Computed values

Calculations on O6 Si2 Sn1 [C222] (under biaxial strain of -1.2% in the (001) plane) with DFT (PBEsol) yield an average volume per atom of 16.1 Å³ per atom.

With r2SCAN+D3(BJ), we obtain for C$_2$H$_4$N$_2$Te$_2$ [P2$_1$/c] a mean radius of the first coordination shell around the tellurium site of 2.018 Å.

With DFT (r2SCAN), we obtain for Ag1 In2 Li1 Se4 [I$\bar{4}$] a calculated min. direct gap of 1.277 eV.

Calculations on Bi1 Sb1 Se3 [P2$_1$/m] with hybrid DFT (HSE06) yield a calculated min. direct gap of 0.951 eV.

Calculations on O4 Ta1 Y1 [Cmc2$_1$] with DFT (PBEsol) yield an ε$_s$ of 28.7.

With DFT (r2SCAN), we obtain for HfMoCN [R3m] a density of 11.24 g/cc, a mean NN distance of 2.193 Å, a lattice parameter along the a axis of 3.151 Å, a lattice parameter c of 15.48 Å and a mean distance between the hafnium site and the 6 closest atoms of 2.232 Å.

Calculations on Al2 Rh3 Ru3 [Pmmm] with MACE-MPA-0 (machine-learned potential) yield a VRH shear modulus G of 64.89 GPa, an aggregate Young's modulus Y (VRH) of 176.7 GPa, a Voigt-Reuss-Hill Poisson ratio ν$_{VRH}$ of 0.362, a longitudinal sound velocity v$_l$ (polycrystalline) of 5.528 km s⁻¹, a speed of sound (shear waves, polycrystal) of 2.573 km s⁻¹ and a Debye temperature Θ$_D$ from the average sound velocity of 357.1 K.

With DFT (r2SCAN), we obtain for MnFeAu4Zn2 [P4/mmm] an enthalpy of formation of -0.17 eV/atom.

Calculations on monoclinic InTaO$_4$ (under +1.5% shear between [100] and [010]) with DFT (PBEsol) yield an energy relative to the unstrained structure of 0.624 meV/atom and a shear stress τ of 1.107 GPa.

With LDA+SOC, we obtain for Al2 Au1 Ni3 [P6/mmm] a DOS near E$_F$ (about ±0.2 eV) of 0.666 states/eV per atom.

Calculations on NiAs-type BaO [P63/mmc] (on the lattice of RaO) with DFT (PBEsol) yield a lowest photon energy hν with α ≥ 10 μm⁻¹ of 3.586 eV, a reflectance R at λ = 589 nm of 15.83 %, a n at 589 nm of 2.321, an optical extinction coefficient at a wavelength of 589 nm of 0.000, a n at 193 nm of 1.943 and an optical extinction coefficient at a wavelength of 193 nm of 1.325. When unstrained BaO (cubic, Fm-3m) is measured, the refractive index is 1.9841 (single crystal, at 589 nm, 298 K).

Calculations on Ba1 F1 Sc1 Sn1 [P4/nmm] with vdW-DF3-opt2 yield an average volume per atom of 27.0 Å³ per atom.